Crystal	Symmetry	Case	Theory	Result
Ca1 Cu1 Ga1 La1	F$\bar{4}$3m	-	r2SCAN	lattice constant a 7.323 Å; density 5.282 g/cm³; mean distance to the nearest neighbour 3.171 Å; shortest distance between two atoms 3.171 Å
Cl6 Sn1 Sr1 Tl2	R3	-	PBEsol	lattice constant a 7.676 Å; lattice constant c 18.95 Å
Al1 Au1 Ta2	P4/mmm	In on the Al site (InAl), 1-in-8 replacement	r2SCAN	lattice constant a 2.872 Å; lattice constant c 8.251 Å; mean distance from the doped site to its 12 nearest neighbours 2.888 Å; change in volume per atom 1.188 %
BaHgAsF	P4/nmm	-	r2SCAN	lattice constant a 4.485 Å; lattice constant c 9.310 Å; density 7.658 g/cm³; mean distance to the nearest neighbour 2.742 Å; shortest distance between two atoms 2.664 Å
TiAg2Cu3Al4	Cm	Li substituting for Ag (13-fold site), 1 in 6	r2SCAN	lattice constant a 12.89 Å; lattice constant b 4.158 Å; lattice constant c 6.438 Å; mean distance from the doped site to its 13 nearest neighbours 2.791 Å; change in volume per atom -0.828 %
Ba2 Cu1 N2	I4/mmm	K on the Ba site (KBa), 1-in-10 replacement	r2SCAN	lattice constant a 4.038 Å; lattice constant c 13.04 Å; mean distance from the doped site to its 5 nearest neighbours 2.985 Å; change in volume per atom -0.430 %
Mo1 O4 Zr1	I4$_1$/amd	-	HSE06	lattice constant a 4.987 Å; lattice constant c 9.973 Å; density 6.727 g/cm³; mean distance to the nearest neighbour 2.146 Å; shortest distance between two atoms 2.139 Å
Ga2 In1 Se2 Te1	P3m1	-	r2SCAN+D3(BJ)	lattice constant a 3.956 Å; lattice constant c 24.89 Å